{"formula": "B20 RuSi", "case": "interstitial molybdenum atom (Moᵢ)", "xc": "DFT-HSE06", "remark": "a lower state may be missing; a further charge may be stable; this method missed its lab check", "lowest stable net charge [e]": 0.00}
{"formula": "CuAu-ordered Ga₀.₅Al₀.₅As", "case": "interstitial nitrogen atom (Nᵢ), an ordered alloy", "xc": "DFT-HSE06", "remark": "a lower state may be missing; this method missed its lab check", "lowest stable net charge [e]": -1}